Calculated properties

Crystal, System, Functional, Remark, Result
a-HfO2 with an OH site density of 6.7 sites/nm², "tetrakis(tert-butoxo)hafnium adsorbed on a full inhibitor layer of (dimethylamino)trimethylsilane (bound by SiMe3(NMe2) + H* → SiC3H9* + C2H7N; 2.5 per nm²), 1.19 nm² cell", optB88-vdW//r2SCAN+rVV10, not checked against measurements; crowded by its periodic images; one patch of a glass that a learned potential made, molecular adsorption energy (negative if bound) -1.40 eV
an O vacancy near the interface of monoclinic HfO2(001) on amorphous SiO2, "0.2 Å into the monoclinic HfO2 from interface 1, total charge 0, reaction: the O vacancy + H2 → 2 H on its cations", r2SCAN meta-GGA, one path at one site in one model; only H's modes are counted; not checked against measurements, "change in forward barrier height due to zero-point energy, for hydrogen 0.055 eV; ZPE correction to E_a,fwd with D in place of H 0.039 eV; zero-point energy correction to the reverse barrier for hydrogen -0.062 eV; zero-point vibrational energy correction to the reverse activation barrier, deuterium isotope -0.044 eV; reaction-energy shift from zero-point motion for ¹H 0.117 eV; ZPE correction to the reaction energy (D) 0.083 eV"